Calculated properties

ordered W₀.₈Mo₀.₂S₁.₄Se₀.₆ (#8) by HSEsol+SOC (remark: doubtful: the k-points may have missed a band edge, or a crossing of bands) => computed smallest direct gap 2.084 eV
Cu₂MoSe₄ (#121) by r2SCAN+rVV10 => volume 23.2 Å³/atom
BaGeP₂ (#122) by HISS => electron effective mass 0.34 m_e
ordered Hg₀.₅Zn₀.₅SnSb₂ (#40) by PBEsol => formation energy 0.04 eV/atom
Mg₃Nb₆O₁₁ (#164), substitutional Zn impurity at the Mg site (ZnMg) (4-fold site), 1 of 6 replaced by r2SCAN => lattice constant a 6.046 Å, lattice constant c 7.469 Å, mean distance from the doped site to its 4 nearest neighbours 1.987 Å, change in volume per atom -0.086 %
La5PtZn4 (P4/mmm), (110) surface, 5.2 Å film by PBEsol => density of states within about 0.2 eV of the Fermi level 1.373 states/eV per atom
ScMnAsO (#129), substitutional Hf impurity at the Sc site (HfSc), 1 of 8 replaced by HSE06 (remark: doubtful: it includes the strain energy of another functional's geometry) => substitution energy 0.67 eV
HfZrCSi (110) surface (#123), 5.0 Å thin film by MS-B86bl => density of states within about 0.2 eV of the Fermi level 0.205 states/eV per atom
HgZn₂Te₃ (#6), substitutional Al impurity at the Zn site (AlZn) (site 4 of 4), 1 of 8 replaced by PBEsol (remark: doubtful) => substitution energy 0.76 eV
GdPd₂GaSi₂ (#65) by r2SCAN => volume 16.6 Å³/atom
Rh₂O₃ (#60), substitutional P impurity at the O site (PO) (site 1 of 2), 1 of 24 replaced by r2SCAN => net spin moment of the cell 1 μB, largest spin moment on one atom 0.131 μB
Pt₄PdZn₅ (#123) by r2SCAN => volume 14.1 Å³/atom